DFT results

Task: estimate the ωB97M(2)//PBE0-D3(BJ) result for the gas-phase reaction Co(iPr-fmd)3 → Co(iPr-fmd)2 + iPr-fmd (iPr-fmd: N,N'-diisopropylformamidinato) (remark: not checked against measurements; the functionals disagree widely; far from the other functionals).
Answer: reaction enthalpy for bond cleavage at 298 K 248.2 kJ/mol

Task: estimate the ωB97M-V//PBE0-D3(BJ) result for the gas-phase reaction Al(NEtMe)3 → Al(NEtMe)2 + NEtMe (remark: not checked against measurements).
Answer: reaction enthalpy for bond cleavage at 298 K 393.4 kJ/mol, ΔG (298 K, 1 bar) 334 kJ/mol, ΔG (500 K, 1 bar) 292 kJ/mol and ΔG (700 K, 1 bar) 251 kJ/mol

Q: What does PBE0-D3(BJ) give for the gas-phase reaction MgCp(OSiMe3) → MgCp + OSiMe3 (remark: not checked against measurements)?
A: The reaction enthalpy for bond cleavage at 298 K is 458.5 kJ/mol and the reaction entropy ΔSr (298 K, 1 bar) is 177 J/(mol K).

Q: What does r2SCAN-D4//PBE0-D3(BJ) give for the gas-phase reaction InCl2(OAc) → InCl2 + OAc (remark: not checked against measurements)?
A: The reaction enthalpy for bond cleavage at 298 K is 358.3 kJ/mol.

Q: What does ωB97M-V//PBE0-D3(BJ) give for the gas-phase reaction Si5H12 → Si(SiH3)3 + SiH3?
A: The reaction enthalpy for bond cleavage at 298 K is 309.2 kJ/mol, the ΔG (298 K, 1 bar) is 257 kJ/mol, the ΔG (500 K, 1 bar) is 220 kJ/mol and the ΔG (700 K, 1 bar) is 184 kJ/mol.

Task: estimate the PBE0-D3(BJ) result for the gas-phase reaction SiHF3 → SiHF2 + F.
Answer: reaction enthalpy for bond cleavage at 298 K 652.8 kJ/mol and reaction entropy ΔSr (298 K, 1 bar) 153 J/(mol K)

Q: What does r2SCAN-D4//PBE0-D3(BJ) give for the gas-phase reaction Zr(NCO)(NMe2)3 → Zr(NMe2)3 + NCO (remark: not checked against measurements)?
A: The reaction enthalpy for bond cleavage at 298 K is 512.3 kJ/mol.

Task: estimate the ωB97M(2)//PBE0-D3(BJ) result for the gas-phase reaction Pt(dmamp)2 → Pt(dmamp) + dmamp (dmamp: 1-dimethylamino-2-methyl-2-propoxo) (remark: not checked against measurements; far from the other functionals).
Answer: reaction enthalpy for bond cleavage at 298 K 556.1 kJ/mol

Task: estimate the r2SCAN-D4//PBE0-D3(BJ) result for the gas-phase reaction AlCl(NH2)2 → Al(NH2)2 + Cl (remark: not checked against measurements).
Answer: reaction enthalpy for bond cleavage at 298 K 502.3 kJ/mol

Q: What does r2SCAN-D4//PBE0-D3(BJ) give for the gas-phase reaction SnMe3(iBu) → SnMe3 + iBu?
A: The reaction enthalpy for bond cleavage at 298 K is 250.1 kJ/mol.

Task: estimate the ωB97M(2)//PBE0-D3(BJ) result for the gas-phase reaction Ti(NMe2)3(NEt2) → Ti(NMe2)3 + NEt2 (remark: not checked against measurements).
Answer: reaction enthalpy for bond cleavage at 298 K 338.6 kJ/mol

Task: estimate the ωB97M-V//PBE0-D3(BJ) result for the gas-phase reaction Re(CF3)(CO)5 → Re(CF3)(CO)4 + CO (remark: not checked against measurements).
Answer: reaction enthalpy for bond cleavage at 298 K 165.6 kJ/mol, ΔG (298 K, 1 bar) 123 kJ/mol, ΔG (500 K, 1 bar) 92 kJ/mol and ΔG (700 K, 1 bar) 62 kJ/mol

Task: estimate the ωB97M-V//PBE0-D3(BJ) result for the gas-phase reaction CaBr2 → CaBr + Br (remark: not checked against measurements).
Answer: reaction enthalpy for bond cleavage at 298 K 425.7 kJ/mol, ΔG (298 K, 1 bar) 390 kJ/mol, ΔG (500 K, 1 bar) 363 kJ/mol and ΔG (700 K, 1 bar) 336 kJ/mol

Q: What does r2SCAN-D4//PBE0-D3(BJ) give for the gas-phase reaction SiH3(CF3) → SiH2(CF3) + H?
A: The reaction enthalpy for bond cleavage at 298 K is 370.6 kJ/mol.

Q: What does ωB97M(2)//PBE0-D3(BJ) give for the gas-phase reaction HfCl3(NMe2) → HfCl2(NMe2) + Cl (remark: not checked against measurements)?
A: The reaction enthalpy for bond cleavage at 298 K is 511.5 kJ/mol.

Q: What does PBE0-D3(BJ) give for the gas-phase reaction MoCpH(CO)3 → MoCpH(CO)2 + CO (remark: this method missed its lab check; a ground state's spin is unsure)?
A: The reaction enthalpy for bond cleavage at 298 K is 230.3 kJ/mol and the reaction entropy ΔSr (298 K, 1 bar) is 149 J/(mol K).

Task: estimate the r2SCAN-D4//PBE0-D3(BJ) result for the gas-phase reaction NI → N + I (remark: not checked against measurements).
Answer: reaction enthalpy for bond cleavage at 298 K 183.7 kJ/mol

Q: What does r2SCAN-D4//PBE0-D3(BJ) give for the gas-phase reaction GaCl2(NEtMe) → GaCl2 + NEtMe (remark: not checked against measurements)?
A: The reaction enthalpy for bond cleavage at 298 K is 281.2 kJ/mol.

Q: What does ωB97M(2)//PBE0-D3(BJ) give for the gas-phase reaction Fe(CO)4(PH3) → Fe(CO)3(PH3) + CO (remark: this method missed its lab check; far from the other functionals; a ground state's spin is unsure)?
A: The reaction enthalpy for bond cleavage at 298 K is 272.9 kJ/mol.

Q: What does ωB97M-V//PBE0-D3(BJ) give for the gas-phase reaction Fe(CO)4(NCMe) → Fe(CO)3(NCMe) + CO (NCMe: acetonitrile) (remark: this method missed its lab check; unsure, as CCSD(T) disagrees; a ground state's spin is unsure)?
A: The reaction enthalpy for bond cleavage at 298 K is 95.5 kJ/mol, the ΔG (298 K, 1 bar) is 38 kJ/mol, the ΔG (500 K, 1 bar) is -1 kJ/mol and the ΔG (700 K, 1 bar) is -40 kJ/mol.

Q: What does ωB97M-V//PBE0-D3(BJ) give for the gas-phase reaction La(nPr)3 → La(nPr)2 + nPr (remark: not checked against measurements)?
A: The reaction enthalpy for bond cleavage at 298 K is 283.7 kJ/mol, the ΔG (298 K, 1 bar) is 221 kJ/mol, the ΔG (500 K, 1 bar) is 176 kJ/mol and the ΔG (700 K, 1 bar) is 131 kJ/mol.

Q: What does PBE0-D3(BJ) give for the gas-phase reaction Zr(NMe2)3(OSiH3) → Zr(NMe2)2(OSiH3) + NMe2 (remark: not checked against measurements)?
A: The reaction enthalpy for bond cleavage at 298 K is 352.6 kJ/mol and the reaction entropy ΔSr (298 K, 1 bar) is 194 J/(mol K).

Task: estimate the PBE0-D3(BJ) result for the gas-phase reaction MnCp(CO)2(NMe3) → MnCp(CO)(NMe3) + CO (remark: this method missed its lab check; a ground state's spin is unsure).
Answer: reaction enthalpy for bond cleavage at 298 K 153.4 kJ/mol and reaction entropy ΔSr (298 K, 1 bar) 196 J/(mol K)

Task: estimate the PBE0-D3(BJ) result for the gas-phase reaction ScCp2(SH) → ScCp2 + SH (remark: not checked against measurements).
Answer: reaction enthalpy for bond cleavage at 298 K 371.4 kJ/mol and reaction entropy ΔSr (298 K, 1 bar) 164 J/(mol K)